Computed values

## GaAlNP (P3m1)
MACE-MPA-0+D3(BJ) (machine-learned potential) results
single-crystal elastic constant C44: 36.28 GPa
νH: 0.308
Vickers hardness (empirical model): 6.182 GPa
polycrystalline longitudinal elastic wave velocity vl: 6.197 km/s
transverse elastic wave velocity in the polycrystal: 3.263 km/s
elastic Debye temperature θD: 437.6 K

## ZnSiN2 (R3m)
PET-OMat-S+D3(BJ) (machine-learned potential) results
single-crystal elastic constant C44: 77.04 GPa